{"formula": "dehydrated amorphous SiO2 with strained, exposed Si sites and 1.4 free OH/nm²", "case": "surface O atom (bonded to 2 Si, and to Mg of the adsorbate; 0.5 Å below the adsorbate-free surface's top heavy atom) beside intact adsorbed MgCp2, at a coverage of 0.69/nm²", "xc": "r2SCAN ΔSCF on r2SCAN+rVV10 geometries", "remark": "its lab check passed, but had no case like this; one small patch, and a learned potential made the glass; the surface is metastable, as it has a lower form; partly dissociated, with a bond stretched by over 18%; at best metastable, as a reacted form is lower", "O 1s core-level binding energy (CLBE, from the surface's pre-adsorption vacuum level, aligned to one measured peak) [eV]": 537.30, "binding energy offset of the oxygen 1s photoemission peak from the substrate's own peak [eV]": -0.87, "O 1s BE shift from the substrate line (initial-state part only) [eV]": -0.23, "O 1s XPS shift due to final-state effects, measured from the substrate's own peak [eV]": -0.64}